crystal	space group	system	functional	result	measured
C₁₀H₄Br₂N₄S₄	P2₁/c, #14	at 1 GPa	rVV10	minimum optical phonon frequency ω_min at the Γ point (imaginary modes negative) 34.37 1/cm	-
Ca₃PdGa₃Ge₂	P-62m, #189	+2% biaxial strain in the (0001) plane	DFT-LDA	electronic DOS in a window of about ±0.2 eV centered on the Fermi energy 0.321 states/eV per atom	-
ScNi	Pm-3m, #221	-	SCAN	electronic DOS in a window of about ±0.2 eV centered on the Fermi energy 0.646 states/eV per atom; mean Fermi speed 6.119 10⁵ m/s	-
Ba6ZnAu	I4/mmm	-	r2SCAN meta-GGA	mean atomic volume 48.0 Å3/atom	-
Co3Ir2Si5	C2/m	+1.6% uniaxial strain along [100], other dimensions held	r2SCAN meta-GGA	electronic DOS in a window of about ±0.2 eV centered on the Fermi energy 0.483 states/eV per atom; E(ε) − E(0) 2.496 meV atom⁻¹; longitudinal stress in uniaxial tension (+) or compression (−) 4.166 GPa	-
Lu₂ZnPtO₆	C2/m, #12	on the lattice of La2ZnPtO6	HSE12s	calculated bandgap 3.44 eV	-
CrGe₂F₆	P-1, #2	-	revPBE0	calculated bandgap 4.27 eV	-
hexagonal cesium nickel trifluoride	P6₃/mmc, #194	spins alternating (0001) planes	PBEsol+SOC	magnetization M 0.00 Bohr magnetons per atom	CsNiF3 (phase not stated): saturation moment per atom 0.12 μB (4.2 K, not the form ordering near 2.7 K)